Computed values

Crystal	Case	Theory	Remark	Result
amorphous InGaZnO_x (In/Ga/Zn molar ratio 2/1/2)	In atom (neighbours O at 2.03, 2.05, 2.12, 2.23 and 2.43 Å; nearest metal Zn at 3.15 Å; 2.76 Å from the defect) at interstitial H (charge +1; as a hydroxyl; nearest metals Zn at 2.4 Å, Zn at 2.5 Å, In at 2.8 Å, Ga at 3.0 Å and In at 3.1 Å)	HSE06 ΔSCF on r²SCAN geometries	not checked against measurements; a learned potential made the glass; without the cell's charged background, about 0.2 eV higher per unit of positive charge	core-level In 3d binding-energy shift (relative to its element's mean in the defect-free film) 0.43 eV
amorphous Ga-Zn mixed oxide with a molar Ga-to-Zn ratio of 1:2	O atom (bonded to 1 Ga and 3 Zn at 1.86 to 2.21 Å), undefected host, quenched structure no. 2	LAK on r²SCAN geometries	such values missed their lab check; a learned potential made the glass	quadrupole coupling C_Q of ¹⁷O 1.77 MHz
isolated Ge⁰–Br⁰ atom pair	lowest state found, impact parameter b = 0, vs. E<sub>cm</sub>	scalar-relativistic PBE0	not checked against measurements	distance of closest approach (at 1 eV) 1.755 Å; distance of closest approach (at 3 eV) 1.685 Å; distance of closest approach (at 10 eV) 1.535 Å; distance of closest approach (at 30 eV) 1.326 Å; distance of closest approach (at 100 eV) 1.051 Å; distance of closest approach (at 300 eV) 0.816 Å
diamond cubic Si	selenium–chlorine defect pair (Se<sub>Si</sub>–Cl<sub>i</sub>), charge +1, atom: Se with 6 Si at 2.40 to 2.98 Å and 1 Cl at 2.69 Å, part of the defect	PBEsol ΔSCF on r²SCAN geometries	such values missed their lab check, which had only other elements; one k-point can split like atoms by about 0.3 eV; less sure, as charge may have moved towards the hole	core-level Se 3d binding-energy shift (relative to Se on Si's site at charge 0) 0.06 eV
amorphous Ga-Zn mixed oxide with a molar Ga-to-Zn ratio of 2:1	Ga atom (neighbours O at 1.86, 1.97, 1.99 and 1.99 Å; H at 1.62 Å; nearest metal Ga at 2.69 Å; 1.62 Å from the defect) at an O vacancy holding one H (charge -1; as H on metal; the missing O was bonded to 3 Ga; nearest metals Ga at 1.8 Å, Ga at 2.4 Å, Ga at 2.5 Å, Ga at 2.6 Å and Zn at 3.0 Å)	LAK on r²SCAN geometries	such values missed their lab check; a learned potential made the glass; metals trap two of the electrons, and in HSE06 such forms are almost never as stable as charge +1; the sign means little, as η is near 1	quadrupole coupling C_Q of ⁷¹Ga -12.6 MHz; field-gradient asymmetry η 0.99
interstitial F in the subsurface of Si-terminated CoSi<sub>2</sub>(111)	least strongly bound atom of the F adlayer (4.0 nm⁻², 2 per cell), lowest-energy site at a depth of up to 2.58 Å, other adatoms remaining on the surface	rev-vdW-DF2	metastable, as a structure with a displaced host atom lies lower	vibrational frequency of F in the fixed host (lowest of three modes) 129 cm⁻¹; vibrational frequency of F in the fixed host (middle of three modes) 330 cm⁻¹; vibrational frequency of F in the fixed host (highest of three modes) 485 cm⁻¹
amorphous InGaZnO4 (cooled at 3 K/ps)	O atom (bonded to 2 Ga and 1 Zn; 2.33 Å from the defect) at an O vacancy holding one H (charge +1; as H on metal; the missing O was bonded to 2 Ga and 1 Zn; nearest metals Ga at 1.8 Å, Ga at 2.0 Å, Zn at 2.7 Å, Zn at 2.9 Å and Zn at 3.2 Å)	DFT (r2SCAN)	such values missed their lab check; a learned potential made the glass; the sign means little, as η is near 1	quadrupole coupling C_Q of ¹⁷O 5.45 MHz; field-gradient asymmetry η 0.96
Ru(0001) with 1 ML of H in fcc sites	Ta atom (in C10H31N5Ta, which has no bond to the surface; bonded to 5 N) of reacted Ta(NMe2)5 (turned into C10H31N5Ta (with H from the slab, with no bond to the surface)), adsorption density 0.99 nm⁻²	r²SCAN ΔSCF on r²SCAN+rVV10 geometries	its lab check passed, but had no case like this; its calibration, in a metal, may not carry over; other products may be lower; the hole is probably overscreened in this small cell; a charge-transfer final state, so the main line may lie higher; less sure for a transition metal in a compound	core-level Ta 4f7/2 binding energy (from the Fermi level, calibrated to one measured line) 25.08 eV